bare rutile GeO2(110), etch step CH3Cl(g) → CH3 (on 1 O) + Cl (on 1 Ge) (CH3Cl breaking its C-Cl bond), 1.07 nm² cell; r2SCAN+rVV10 (remark: sensitive to the slab's thickness); highest occupied level of the slab relative to the vacuum level before reaction: -8.28 eV; slab conduction band minimum (CBM) including surface states, relative to vacuum, before reaction: -6.02 eV; change in outward dipole moment per cell from the initial surface to the transition state: 0.74 e Å
H-covered Si(111) with one adatom bound to each topmost Si, etch step (*Si)2SiI2 + HI(g) → (*Si)SiI3 + *SiH (HI breaking the Si-Si back bond; once the site has reacted with 1 HI), 1.15 nm² supercell; r2SCAN+rVV10 (remark: its k-points omit Γ, so the gap may be too wide); highest occupied level of the slab relative to the vacuum level before reaction: -5.36 eV; slab conduction band minimum (CBM) including surface states, relative to vacuum, before reaction: -3.89 eV
NH$_{2}$/NH-terminated β-Si$_{3}$N$_{4}$(0001) (6.0 and 6.0 nm⁻², respectively), reaction N-H* + Nb(OEt)5 → N-Nb(OEt)4* + EtOH (first ligand exchange), 1.50 nm² surface cell; r2SCAN+rVV10; E$_{HOMO}$ − E$_{vac}$ of the slab after the reaction step with any gaseous product removed: -4.32 eV; slab LUMO energy relative to vacuum after the reaction step (any gaseous product removed): -1.49 eV; change in outward dipole moment per cell from the pre-reaction to the post-reaction surface (any gaseous product removed): -0.06 e Å
clean bixbyite Y$_{2}$O$_{3}$(111) surface, etch step *OH + *OH → *O + H2O(g) (H2O forming from OH and a neighbouring OH; once the site has reacted with 2 HBr), 1.94 nm² supercell; r2SCAN+rVV10; E$_{HOMO}$ − E$_{vac}$ of the slab (after the step, any gaseous product desorbed): -6.20 eV; lowest unoccupied energy level of the slab relative to vacuum after the reaction step and removal of any gaseous product: -2.87 eV; change in outward dipole moment per cell after the reaction step and removal of any gaseous product, relative to the surface before the step: -0.31 e Å
α-cristobalite SiO2(101) with 4.9 single silanols per nm², reaction O-SiH2(NEt2)* + N2H4 → O-SiH2(NHNH2)* + HNEt2 (co-reactant's ligand exchange; following O-H* + SiH2(NEt2)2 → O-SiH2(NEt2)* + HNEt2; the grafted Si is bonded to one O of the surface), 1.63 nm² cell; r2SCAN+rVV10; highest occupied level of the slab relative to the vacuum level before the reaction: -6.24 eV; lowest unoccupied orbital energy of the unreacted slab on the vacuum scale: -1.05 eV; E$_{HOMO}$ − E$_{vac}$ of the slab after the reaction step with any gaseous product removed: -7.02 eV; slab LUMO energy relative to vacuum after the reaction step (any gaseous product removed): -0.93 eV
Ge(100)-(2×1), with one H on each dimer atom, etch step (*Ge)2(*GeH)Ge(OCH3) + HCl(g) → (*Ge)2GeCl(OCH3) + *GeH2 (HCl breaking the Ge-Ge dimer bond), 1.28 nm² cell; r2SCAN+rVV10 (remark: its k-points omit Γ, so the gap may be too wide); highest occupied level of the slab relative to the vacuum level before reaction: -5.00 eV; slab conduction band minimum (CBM) including surface states, relative to vacuum, before reaction: -3.62 eV
pristine (110) facet of AlAs, reaction H2Se(g) → SeH* + H* (dissociative adsorption; SeH goes to the Al atom and H to the As atom) at two bonded surface atoms (bare Al and bare As), 1.36 nm² surface cell; r2SCAN+rVV10 (remark: its k-points omit Γ, so the gap may be too wide); highest occupied level of the slab relative to the vacuum level before the reaction: -5.81 eV; lowest unoccupied orbital energy of the unreacted slab on the vacuum scale: -3.96 eV
adsorbate-free anatase TiO$_{2}$(101), reaction AlMe2(OiPr) → AlMe(OiPr)* + Me* (dissociative adsorption), 1.16 nm² surface cell; r2SCAN+rVV10; highest occupied level of the slab relative to the vacuum level before the reaction: -7.85 eV; lowest unoccupied orbital energy of the unreacted slab on the vacuum scale: -4.97 eV; change in outward dipole moment per cell from the initial surface to the transition state: 0.58 e Å
4H-SiC(000-1) slab whose top-layer C atoms are each capped with a single H, etch step (*Si)CH3 → *SiH + CH2(g) (CH2 leaving; once the site has reacted with 2 H2), 0.98 nm² supercell; r2SCAN+rVV10 (remark: on the hexagonally stacked one of this polytype's two terraces); highest occupied level of the slab relative to the vacuum level before reaction: -4.30 eV; slab conduction band minimum (CBM) including surface states, relative to vacuum, before reaction: -1.42 eV
hydroxylated m-HfO$_{2}$(001) surface with 7.6 nm⁻² of bridging OH, reaction O-H* + SiH3(NiPr2) → O-SiH3* + HNiPr2 (first ligand exchange), 1.06 nm² surface cell; r2SCAN+rVV10; highest occupied level of the slab relative to the vacuum level before the reaction: -7.11 eV; lowest unoccupied orbital energy of the unreacted slab on the vacuum scale: -2.31 eV
(100)-oriented Si$_{0.5}$Ge$_{0.5}$ with a 2×1 surface whose dimer atoms each carry one F, etch step (*Ge)(*Si)(*SiF)GeF + H(g) → (*Si)(*SiF)GeHF + *Ge• (H• breaking the Ge-Ge back bond), at a site with one Ge that starts bonded to F at 1.75, Si at 2.40, Si at 2.47 and Ge at 2.43 Å, whose 2.43 Å bond breaks, 1.22 nm² cell; r2SCAN+rVV10 (remark: its k-points omit Γ, so the gap may be too wide; one random arrangement of the alloy); highest occupied level of the slab relative to the vacuum level before reaction: -7.05 eV; slab conduction band minimum (CBM) including surface states, relative to vacuum, before reaction: -5.64 eV
amorphous Si$_{2}$N$_{2}$O surface with 1.7 NH$_{2}$/nm², 3.4 OH/nm² and 3.4 NH/nm², etch step (*NH)2(*O)SiF + H2O(g) → (*NH)2SiF(OH) + *OH (H2O breaking the Si-O back bond), on the Si atom starting with Si–F (1.59 Å), Si–O (1.64 Å) and Si–N (1.69, 1.71 Å) bonds, rupture of the 1.64 Å bond, 1.18 nm² per cell; r2SCAN+rVV10 (remark: one patch of a glass that a learned potential made; one site of one small amorphous model; the surface is metastable, as it has a lower form); highest occupied level of the slab relative to the vacuum level before reaction: -5.53 eV; slab conduction band minimum (CBM) including surface states, relative to vacuum, before reaction: -1.09 eV; change in outward dipole moment per cell from the initial surface to the transition state: -0.04 e Å; transition-state Hirshfeld charge of the reacting silicon atom: 0.53 e
amorphous InGaZnO4 with 6.9 OH per nm², reaction OH* + AcOH → OAc* + H2O (surface group's replacement), 1.16 nm² cell; r2SCAN+rVV10 (remark: one patch of a glass that a learned potential made); E$_{HOMO}$ − E$_{vac}$ of the slab after the reaction step with any gaseous product removed: -5.63 eV; slab LUMO energy relative to vacuum after the reaction step (any gaseous product removed): -3.80 eV; change in outward dipole moment per cell from the pre-reaction to the post-reaction surface (any gaseous product removed): 0.11 e Å